According to r2SCAN with HSE06 band edges, a substitutional titanium impurity at the aluminum site (Ti_Al) in Ba3Al2F12 (space group No. 58) has a spectral width of the emission at T = 300 K (e⁻ capture, initial q = +1) of 0.84 eV.